Computed values

We ran HSE06 on r2SCAN geometries on an O atom (bonded to 3 Zn; 3.91 Å from the defect) at an O vacancy holding one H (charge -1; as H on metal; the missing O was bonded to 1 Ga and 2 Zn; nearest metals Ga at 1.5 Å, Zn at 1.5 Å, Zn at 1.9 Å, Zn at 3.1 Å and Zn at 3.2 Å) in amorphous Ga-Zn oxide (Ga:Zn = 1:5) (remark: such values missed their lab check; a learned potential made the glass; it may ionize in a larger cell; metals trap two of the electrons, and in HSE06 such forms are almost never as stable as charge +1) and found that its nuclear quadrupole coupling constant C_Q of ¹⁷O is 4.96 MHz.

When an O atom (bonded to 2 Ga and 1 Zn; 2.99 Å from the defect) at interstitial H (charge -1; as H on metal; nearest metals Ga at 1.5 Å, Zn at 2.4 Å, Ga at 2.5 Å, Ga at 2.9 Å and Ga at 3.3 Å) in amorphous oxide of Ga and Zn in the atomic ratio 2:1 is calculated with r2SCAN meta-GGA (remark: such values missed their lab check; a learned potential made the glass; usually not the lowest form at this charge), the nuclear quadrupole coupling constant C_Q of ¹⁷O is 5.22 MHz and the EFG asymmetry parameter η is 0.31.

When an O atom (bonded to 1 In, 1 Ga and 1 Zn; 3.23 Å from the defect) at interstitial H (charge -1; as a hydroxyl; nearest metals Ga at 2.4 Å, Ga at 2.5 Å, In at 2.6 Å, In at 2.7 Å and Zn at 3.2 Å) in amorphous InGaZnO_x (In/Ga/Zn molar ratio 3/1/2) is calculated with HSE06 on r2SCAN geometries (remark: such values missed their lab check; a learned potential made the glass; it may ionize in a larger cell; metals trap two of the electrons, and in HSE06 such forms are almost never as stable as charge +1), the nuclear quadrupole coupling constant C_Q of ¹⁷O is 5.42 MHz.

We ran LAK on r2SCAN geometries on an O atom (bonded to 3 In and 1 Zn; 2.79 Å from the defect) at an O vacancy (charge 0; the missing O was bonded to 4 In; nearest metals In at 1.4 Å, In at 2.0 Å, In at 2.4 Å, In at 2.5 Å and Zn at 3.3 Å) in amorphous In-Zn oxide (In:Zn = 1:1) (remark: such values missed their lab check; a learned potential made the glass) and found that its nuclear quadrupole coupling constant C_Q of ¹⁷O is 2.89 MHz.